Calculated properties

1. tetragonal yttrium copper zinc germanide YCuZnGe<sub>2</sub> in I-4m2: DFT (r2SCAN) mean Bader charge (Y) 1.67 e, mean Bader charge (Cu) -0.15 e, mean Bader charge (Zn) 0.16 e, mean Bader charge (Ge) -0.84 e
2. trigonal sodium cadmium plutonium chloride NaCdPuCl<sub>6</sub> in P-31c: r²SCAN+rVV10 shifted to the HSE06 gap refractive index at 589 nm (across c) 1.73, refractive index at 589 nm (along c) 1.69
3. rhombohedral barium gold antimonide Ba<sub>4</sub>AuSb<sub>2</sub> in R-3m, Sb-121 Moessbauer spectrometry: r²SCAN+rVV10 isomer shift against InSb (Sb) 1.04 mm/s, quadrupole coupling (Sb) -0.05 mm/s, field gradient Vzz (Sb) 0.12 ×10²¹ V/m², field gradient's asymmetry (Sb) 0.00
4. CaLaAuTe3 in P21/m: r²SCAN+rVV10 electrons per atom (filled shells, La 5d) 1.9, electrons per atom (filled shells, La 4f) 0.2, band centre from the valence band top (filled shells, La 4f) -1.55 eV, electrons per atom (filled shells, Au 5d) 9.8, band centre from the valence band top (filled shells, Au 5d) -4.11 eV, electrons per atom (filled shells, Te 5s) 1.8
5. triclinic Ni<sub>2</sub>Ru<sub>2</sub>Rh<sub>7</sub> intermetallic in P-1: DFT (r2SCAN) quadrupole coupling size (Ru) 14.4 MHz, highest NQR line (Ru) 4.04 MHz
6. orthorhombic V<sub>5</sub>Zn intermetallic in Cmmm: r²SCAN with spin–orbit coupling magnetic anisotropy constant 0.061 MJ/m³, magnetic anisotropy energy 0.010 meV per magnetic atom
7. rhombohedral YAgAl<sub>2</sub> intermetallic in R-3m: DFT (r2SCAN) bulk modulus 91 GPa
8. monoclinic rubidium beryllium hydride Rb<sub>4</sub>BeH<sub>6</sub> in Cm: hybrid DFT (HSE06) calculated band gap 4.20 eV